First-principles data

Calculations on the (100) facet of Nb1 Ni8 (I4/mmm, tetragonal) (7.5 Å film) with HSE06 hybrid DFT yield a net magnetic moment μ of 0.5 μB per atom. Calculations on Nb2 O6 V1 (C2/m, monoclinic) with HSE06 hybrid DFT yield a net magnetic moment μ of 0.3 μB per atom.